DFT results

At the DFT-PBEsol level, T2-MgAl2C2 (P-3m1) shows a bulk modulus of 138 GPa.

At the MACE-MPA-0 (machine-learned potential) level, PtAlCu2 (I-4m2, no. 119) shows a bulk modulus of 158 GPa.